Computed values

Al4AsP3O16 (I-4) was studied in MACE-MPA-0 (machine-learned potential), where its ΔH$_f$ equals -2.67 eV per atom.
lead oxide (PbO) (P4/nmm) was studied in rVV10, where its ΔH$_f$ equals -1.24 eV per atom. Experiment gives PbO (P4/nmm) a formation enthalpy of -52.4 kcal/mol (red, 298 K).
Within SevenNet-0 (machine-learned potential), elpasolite K$_2$LiAlF$_6$ (Fm$\bar{3}$m) is found to have a ΔH$_f$ of -3.20 eV per atom.
barium platinum gold arsenide (Ba$_2$PtAuAs$_2$) (P$\bar{6}$m2) was studied in SevenNet-0 (machine-learned potential), where its ΔH$_f$ equals -0.99 eV per atom.
Within WC, the Pt-Au compound PtAu (P$\bar{6}$m2) (remark: doubtful: it includes the strain energy of another functional's geometry) is found to have a ΔH$_f$ of 0.05 eV per atom.
Within MACE-MPA-0 (machine-learned potential), MnFeNi2 (I-4m2) is found to have a ΔH$_f$ of -0.03 eV per atom.
Within PET-MAD-S 1.6+D3(BJ) (machine-learned potential), Cd$_3$Br$_2$Cl$_4$ (P$\bar{1}$) is found to have a ΔH$_f$ of -1.36 eV per atom.
PbGeSe$_2$ (Pmn2$_1$) was studied in rVV10, where its ΔH$_f$ equals -0.40 eV per atom.
Ti2CN (P4/mmm) was studied in DFT-LDA (remark: doubtful: it includes the strain energy of another functional's geometry), where its ΔH$_f$ equals -1.72 eV per atom.
MgZnInAl$_3$O$_8$ (Cm) was studied in r²SCAN (remark: doubtful: it includes the strain energy of another functional's geometry), where its ΔH$_f$ equals -2.69 eV per atom.
InBr (Cmcm) was studied in GGA-PBE, where its ΔH$_f$ equals -0.75 eV per atom. In experiments on it, the formation enthalpy is -176 kJ/mol (orthorhombic).
ordered InSe$_{0.875}$S$_{0.125}$ (Pm) was studied in PBE+D3(BJ), where its ΔH$_f$ equals -0.49 eV per atom.
Within GGA-PBE, tungsten carbide (WC) (P6$_3$mc) is found to have a ΔH$_f$ of 0.42 eV per atom. Experiment gives WC (P-6m2) a formation enthalpy of -38 kJ/mol (298 K).
A two-dimensional crystal of ordered W$_{0.5}$Mo$_{0.5}$Te$_2$ (C2/m) (1L) was studied in optB88-vdW, where its ΔH$_f$ equals 0.01 eV per atom.
Within DFT-LDA, Pt4SeS7 (P3m1) (remark: doubtful: it includes the strain energy of another functional's geometry) is found to have a ΔH$_f$ of -0.53 eV per atom.
Within DFT-LDA, TiNbSi4 (F222) (remark: doubtful: it includes the strain energy of another functional's geometry) is found to have a ΔH$_f$ of -0.64 eV per atom.
A sheet of BiTeCl (P63mc) (1 layer) was studied in PBE+D3(BJ), where its ΔH$_f$ equals -0.54 eV per atom.
the Nb-Co compound NbCo$_3$ (P6$_3$/mmc) was studied in RPBE (remark: doubtful: it includes the strain energy of another functional's geometry), where its ΔH$_f$ equals -0.15 eV per atom. In the lab, NbCo3 (phase not stated) shows a formation enthalpy of -14.1 kcal/mol (298 K).
Within GGA-PBEsol, strontium zirconium titanium oxide (Sr$_2$ZrTiO$_6$) (P4mm) is found to have a ΔH$_f$ of -3.32 eV per atom.
A two-dimensional crystal of Janus PtSSe (P3m1) (1L) was studied in DFT-LDA (remark: doubtful: it includes the strain energy of another functional's geometry), where its ΔH$_f$ equals -0.34 eV per atom.
gallium aluminum arsenide (GaAl$_2$As$_3$) (P3m1) was studied in PET-OMat-S (machine-learned potential), where its ΔH$_f$ equals -0.43 eV per atom.
Ge2SiN4 (Cc) was studied in GGA-PBE, where its ΔH$_f$ equals -0.27 eV per atom.
Within PET-OMat-S (machine-learned potential), ruthenium nickel silicide (RuNiSi$_4$) (C2/m) is found to have a ΔH$_f$ of -0.38 eV per atom.
ordered GeTe$_{0.75}$Se$_{0.25}$ (R3m) was studied in SCAN (remark: doubtful: it includes the strain energy of another functional's geometry), where its ΔH$_f$ equals -0.07 eV per atom.
Within GGA-PBEsol, Mg$_2$Cd$_2$SeTe$_3$ (C2) is found to have a ΔH$_f$ of -0.67 eV per atom.
yttrium zirconium chloride (YZrCl$_2$) (R3m) was studied in PET-OMat-S (machine-learned potential) (remark: doubtful: it includes the strain energy of another functional's geometry), where its ΔH$_f$ equals -1.47 eV per atom.
Within GGA-PBEsol, ordered Mg$_{0.75}$Zn$_{0.25}$O (Cmmm) is found to have a ΔH$_f$ of -2.42 eV per atom.
B-Ta$_2$O$_5$ was studied in GGA-PBE (remark: doubtful: it includes the strain energy of another functional's geometry), where its ΔH$_f$ equals -2.84 eV per atom. Experiment gives Ta2O5 (β) a formation enthalpy of -489 kcal/mol (powder, 298.15 K, combustion bomb calorimetry).
In$_3$Ga$_2$AsSb$_4$ (R3m) was studied in GGA-PBEsol, where its ΔH$_f$ equals -0.07 eV per atom.
Within r²SCAN, Cs$_2$PbCdBrCl$_5$ (Pmmm) is found to have a ΔH$_f$ of -1.73 eV per atom.
yttrium aluminum arsenide (Y$_2$Al$_3$As$_2$) (C2/m) was studied in DFT-LDA (remark: doubtful: it includes the strain energy of another functional's geometry), where its ΔH$_f$ equals -0.73 eV per atom.
A two-dimensional crystal of ordered W$_{0.5}$Mo$_{0.5}$Se$_2$ (Pm) (1L) was studied in r2SCAN+rVV10 (remark: doubtful: it includes the strain energy of another functional's geometry), where its ΔH$_f$ equals -0.61 eV per atom.